compound	case	theory	magnetic moment within the O's atomic spheres (at 4.94 fs) [μB]	magnetic moment within the O's atomic spheres (at 10.77 fs) [μB]	magnetic moment within the O's atomic spheres (at 17.06 fs) [μB]	magnetic moment within the O's atomic spheres (at 26.51 fs) [μB]	magnetic moment within the O's atomic spheres (at 38.19 fs) [μB]	magnetic moment within the O's atomic spheres (at 52.41 fs) [μB]
rearranged form of bare monoclinic HfO2(001)	recoil ejection of O from the surface, kick along the outward normal to the O atom, which has 2 O-Hf bonds to the surface and is outermost, 1.06 nm² cell at 0 K, one trajectory after a recoil of 10.43 eV	r2SCAN molecular dynamics	0.00	0.00	0.70	1.06	1.22	1.33